| Compound | Symmetry | Method | Polycrystalline shear modulus in the Voigt-Reuss-Hill approximation [GPa] | Polycrystalline Young's modulus (Hill) [GPa] | Highest Gamma-point phonon wavenumber of the calculated cell [cm^-1] | Mixing energy relative to Pb2CdS2Se and Pb2HgS2Se in the Cm structure [meV/atom] | νH | Aggregate compressional wave velocity VP [km s⁻¹] |
|---|---|---|---|---|---|---|---|---|
| Pb4CdHgS4Se2 | P1 | GGA-PBEsol | 18.65 | 48.26 | 255.3 | 0.296 | 0.293 | 2.887 |